Σ7 (111) twist grain boundary in diamond-cubic Si | DFT (r2SCAN) (remark: may depend on the cell's size) | smallest Si-Si interatomic spacing: 2.28 Å
Si in place of Ti at the (101) twin boundary in C54-phase TiSi2, 2.49 solute atoms per nm², with a the shortest axis and c the longest | DFT (r2SCAN) | smallest distance between two Si atoms: 2.44 Å | minimum Si–Ti separation: 2.63 Å | silicon solute charge by Bader partitioning: -0.22 e | change in grain boundary normal expansion with respect to the clean boundary: -0.03 Å
(332)/[1-10] STGB in C11b WSi2 | DFT (r2SCAN) | smallest distance between two Si atoms: 2.39 Å | minimum Si–W separation: 2.39 Å | smallest distance between two W atoms: 3.11 Å
CoSi2 [Fm-3m], CaF2 prototype, tensile axis ∥ [100], all other σij = 0 | DFT (r2SCAN) (remark: run without spin, though a magnetic state lies lower at the highest stress; past the first instability in r2SCAN) | d_min(Si–Si) at peak stress (neighbor pairs of the unstrained lattice): 2.39 Å | longest Si–Si bond length at peak stress (bonds as defined in the unstrained crystal): 4.18 Å | shortest Co–Si bond length at peak stress among bonds present in the unstrained crystal: 2.69 Å | maximum Co–Si bond length at peak stress (bonds as defined in the unstrained crystal): 2.69 Å